Crystal; Symmetry; Theory; Result
Y2GeSiO7; Cm, No. 8; DFT (PBEsol); compression modulus 134 GPa
MgPbO2 (magnesium lead oxide); P4mm, No. 99; rev-vdW-DF2; atomic volume 18.0 A^3/atom